Q: What does r2SCAN+U give for RaSrCo2O6 (Amm2)?
A: The occupation n_3d per Co atom is 6.9, the VBM-referenced center of mass of the occupied Co 3d partial DOS is -3.79 eV, the occupation n_2p per O atom is 5.0 and the VBM-referenced center of mass of the occupied O 2p partial DOS is -2.69 eV.

Q: What does DFT (r2SCAN) give for O6RaV2 (#21)?
A: The occupation n_3d per V atom is 2.9, the VBM-referenced center of mass of the occupied V 3d partial DOS is -2.95 eV, the occupation n_2p per O atom is 4.8 and the VBM-referenced center of mass of the occupied O 2p partial DOS is -1.93 eV.

Q: What does DFT (r2SCAN) give for Ca4Mg4Fe3H22 (P-43m)?
A: The occupation n_3d per Fe atom is 7.3, the VBM-referenced center of mass of the occupied Fe 3d partial DOS is -0.72 eV, the occupation n_1s per H atom is 1.5 and the VBM-referenced center of mass of the occupied H 1s partial DOS is -3.58 eV.

Q: What does DFT (r2SCAN) give for YbGaAl (P63/mmc)?
A: The occupation n_4p per Ga atom is 2.2, the gallium 4p band centre (filled states only, Fermi level at zero) is -2.71 eV, the occupation n_3p per Al atom is 1.9 and the aluminum 3p band centre (filled states only, Fermi level at zero) is -3.00 eV.